{"formula": "C5H2N4", "sg": "Pca21", "xc": "r2SCAN+rVV10", "distance to the next valence band [eV]": 0.00}
{"formula": "Rb2Cd2Po2S", "sg": "C2/m", "xc": "r2SCAN+rVV10", "nearest neighbours (Cd–S) [Å]": 2.49, "nearest neighbours (Cd–Po) [Å]": 2.94, "nearest neighbours (Rb–S) [Å]": 3.26}
{"formula": "CaCu4Al2", "sg": "I4/mmm", "xc": "r2SCAN", "permittivity at 633 nm (ε1)": -10, "permittivity at 633 nm (ε2)": 14}
{"formula": "Ta7Nb5", "sg": "Cmmm", "xc": "r2SCAN", "elastic constant (C44) [GPa]": 35.8, "elastic constant (C55) [GPa]": 39.8, "elastic constant (C66) [GPa]": 35.9}
{"formula": "Ba2Rh4Sb3As", "sg": "P-4m2", "xc": "r2SCAN", "electrons per atom (filled shells, Ba 5p)": 6.0, "band centre from the Fermi level (filled shells, Ba 5p) [eV]": -13.23, "electrons per atom (filled shells, Rh 4d)": 8.5, "band centre from the Fermi level (filled shells, Rh 4d) [eV]": -2.41, "electrons per atom (filled shells, Sb 5s)": 1.6, "band centre from the Fermi level (filled shells, Sb 5s) [eV]": -9.86}
{"formula": "ScCr2HfS6", "sg": "R3", "xc": "r2SCAN", "mean Bader charge (Sc) [e]": 1.88, "mean Bader charge (Cr) [e]": 1.34, "mean Bader charge (Hf) [e]": 2.27, "mean Bader charge (S) [e]": -1.14}
{"formula": "ScCo3Zn9", "sg": "C2/m", "xc": "r2SCAN", "resistivity times mean free path along worst axis [×10⁻¹⁶ Ω m²]": 25.0, "spin polarisation of current [%]": 42}
{"formula": "C16H20N10O4S2Zn", "sg": "P-1", "xc": "r2SCAN+rVV10", "mean Bader basin volume (Zn) [Å³]": 9.2, "mean Bader basin volume (C) [Å³]": 9.1, "mean Bader basin volume (O) [Å³]": 17.3, "mean Bader basin volume (N) [Å³]": 14.9, "mean Bader basin volume (H) [Å³]": 4.4, "mean Bader basin volume (S) [Å³]": 32.4}